LaPdGe2, slab cut parallel to the (001) plane, t ≈ 9 Å, outermost La atoms replaced with Y by r2SCAN-L -> average DOS within approximately ±0.2 eV of the Fermi level 0.491 states/eV per atom